LaIr3 [R-3m] (under uniaxial strain of +1% in the [1-100] direction) was studied in DFT (PBEsol) (remark: doubtful: the cells may differ in a second way, such as a distortion that only some of them made, so their differences needn't come from the stated change), where its D(E) averaged from about 0.4 eV below to about 0.4 eV above EF equals 0.888 states/eV per atom, its energy difference ΔE with respect to the unstrained lattice equals -0.608 meV atom⁻¹ and its uniaxial normal stress (compression negative) equals 1.087 GPa. Within DFT (r2SCAN), FePt2Ni9 [P4/mmm] (under uniaxial strain of +2% in the [001] direction) is found to have a D(E) averaged from about 0.4 eV below to about 0.4 eV above EF of 1.019 states/eV per atom, a DOS spin polarization near EF of -66.49 % and a largest on-site spin moment of 3.357 μ_B. HfZrTi2Si8 [Cm] (at p = 2 GPa) was studied in DFT-LDA, where its D(E) averaged from about 0.4 eV below to about 0.4 eV above EF equals 0.275 states/eV per atom. Within DFT (r2SCAN), Co2RhNiP2 [P-62m] (remark: doubtful) is found to have a D(E) averaged from about 0.4 eV below to about 0.4 eV above EF of 0.600 states/eV per atom and a DOS spin polarization near EF of -60.55 %. Within DFT (PBE), W5Ge3Si7 [Fmm2] (-1% uniaxial strain along [100]) is found to have a D(E) averaged from about 0.4 eV below to about 0.4 eV above EF of 0.179 states/eV per atom, an energy difference ΔE with respect to the unstrained lattice of 1.939 meV atom⁻¹ and a uniaxial normal stress (compression negative) of -4.299 GPa. Within DFT (PBE), ZnBi [Pbca] is found to have a D(E) averaged from about 0.4 eV below to about 0.4 eV above EF of 0.140 states/eV per atom. Within DFT (PBEsol), CsCl-type PtHf is found to have a D(E) averaged from about 0.4 eV below to about 0.4 eV above EF of 0.840 states/eV per atom. Co3Ni2Si10 [C2/m] (+4.5% shear, axes [100] and [010]) was studied in DFT (r2SCAN), where its D(E) averaged from about 0.4 eV below to about 0.4 eV above EF equals 0.195 states/eV per atom, its energy difference ΔE with respect to the unstrained lattice equals 4.535 meV atom⁻¹ and its shear stress equals 2.700 GPa. ZrMn6Al3As3 [P-6m2] was studied in WC, where its D(E) averaged from about 0.4 eV below to about 0.4 eV above EF equals 0.668 states/eV per atom, its DOS spin polarization near EF equals 15.17 % and its largest on-site spin moment equals 1.950 μ_B. TaW5CN5 [P3m1] was studied in DFT (r2SCAN), where its D(E) averaged from about 0.4 eV below to about 0.4 eV above EF equals 0.364 states/eV per atom. AgMnF4 [P-43m] was studied in DFT (PBEsol) (remark: doubtful), where its D(E) averaged from about 0.4 eV below to about 0.4 eV above EF equals 0.552 states/eV per atom. Within DFT (PBEsol), Ta2NbMoCo8 [P3m1] (under uniaxial strain of -0.8% in the [0001] direction) is found to have a D(E) averaged from about 0.4 eV below to about 0.4 eV above EF of 1.488 states/eV per atom, a DOS spin polarization near EF of -10.38 % and a largest on-site spin moment of 1.053 μ_B. Within DFT (r2SCAN), PbSiGe2 [P-4m2] (ordered, space group P222) is found to have a D(E) averaged from about 0.4 eV below to about 0.4 eV above EF of 0.088 states/eV per atom. Within DFT (PBE), Ta3Nb4N7 [I4/mmm] (ordered I4/mmm structure with 57% unlike-atom pairs) is found to have a D(E) averaged from about 0.4 eV below to about 0.4 eV above EF of 0.452 states/eV per atom. Within vdW-DF-cx, WTaS4 [P-3m1] is found to have a D(E) averaged from about 0.4 eV below to about 0.4 eV above EF of 0.319 states/eV per atom. vanadium nitride [P6_3mc] (in the MoN lattice) was studied in DFT (PBEsol), where its D(E) averaged from about 0.4 eV below to about 0.4 eV above EF equals 0.538 states/eV per atom.